Simulation summary

Formula & Method & Remark & Result \\
\hline
2L-InSiSe$_3$ & r2SCAN+rVV10 & - & normal interface stiffness (K$_{nn}$) 46.3 GPa/nm; shear stiffness 11.4 GPa/nm; interlayer gap d$_{gap}$ (nucleus to nucleus) 3.26 angstrom \\
2L-ThNI & r2SCAN+rVV10 & this method failed a lab check: normal stiffness & normal interface stiffness (K$_{nn}$) 31.7 GPa/nm \\
2L-SrCl$_2$(H$_2$O)$_2$ & r2SCAN+rVV10 & this method failed a lab check: normal stiffness & normal interface stiffness (K$_{nn}$) 94.8 GPa/nm \\
bilayer AcAgP2Se6 & r2SCAN+rVV10 & - & normal interface stiffness (K$_{nn}$) 45.4 GPa/nm; shear stiffness 18.7 GPa/nm; interlayer gap d$_{gap}$ (nucleus to nucleus) 3.10 angstrom \\
2L-TaSe$_2$Cl$_2$ & r2SCAN+rVV10 & - & normal interface stiffness (K$_{nn}$) 43.6 GPa/nm; shear stiffness 12.2 GPa/nm; interlayer gap d$_{gap}$ (nucleus to nucleus) 2.23 angstrom \\
bilayer MoNCl3 & r2SCAN+rVV10 & this method failed a lab check: normal stiffness & normal interface stiffness (K$_{nn}$) 34.6 GPa/nm \\
2L-NbRhTe$_4$ & r2SCAN+rVV10 & - & normal interface stiffness (K$_{nn}$) 55.7 GPa/nm; shear stiffness 20.2 GPa/nm; interlayer gap d$_{gap}$ (nucleus to nucleus) 2.71 angstrom \\
bilayer Pd2SbTe2 & r2SCAN+rVV10 & - & normal interface stiffness (K$_{nn}$) 116 GPa/nm; shear stiffness 52.8 GPa/nm; interlayer gap d$_{gap}$ (nucleus to nucleus) 2.47 angstrom \\
2L-NiCl$_2$O$_8$ & r2SCAN+rVV10 & this method failed a lab check: normal stiffness & normal interface stiffness (K$_{nn}$) 40.9 GPa/nm \\
2L-La$_2$I$_5$ & r2SCAN+rVV10 & this method failed a lab check: normal stiffness & normal interface stiffness (K$_{nn}$) 36.1 GPa/nm \\
2L-NbO$_2$I & r2SCAN+rVV10 & this method failed a lab check: normal stiffness & normal interface stiffness (K$_{nn}$) 40.9 GPa/nm \\